Simulation summary

BEEF-vdW predicts that a neutral missing manganese atom (v_Mn) (next to 8 Mn) in cubic Mn11Si5 (manganese silicide) (space group Pm-3m, #221) (32-atom supercell) has an electronic density of states near the Fermi level (within about 0.4 eV) of 0.831 states/eV per atom, a spin polarisation near the Fermi level of -3.04 %, a total spin magnetic moment of the cell of 23.8 μ_B and a largest atomic spin magnetic moment of 2.094 μ_B.